Simulation summary

| Compound | Space group | Functional | Result |
|---|---|---|---|
| tetragonal Ga2 Se1 Si1 | I-42d | r²SCAN shifted to the HSE06 gap | theoretical absorption onset relative to the band gap 0.15 eV; E_onset (direct absorption, α = 10/μm) 2.49 eV; direct-transition absorption coefficient α(589 nm) 2.6 per μm; η_max of an ideal 0.5 μm thick solar cell (direct transitions only) 22.2 % |
| hexagonal C2 P1 Si1 V4 | P-6m2 | DFT (r2SCAN) | Bader partial charge averaged over V sites 1.32 e; Bader partial charge averaged over Si sites -0.77 e; Bader partial charge averaged over C sites -1.72 e; Bader partial charge averaged over P sites -1.06 e |
| rhombohedral ordered Mg0.75Zn0.25O | R-3m | DFT (r2SCAN) | B0 173 GPa |
| Sc3Ru2 | I4/mmm | DFT (r2SCAN) | reflectance trough wavelength 420 nm; R at the reflectance dip 39 % |